Calculations on WTiN (R3m) with LDA yield a volume per atom of 11.7 Å3/atom.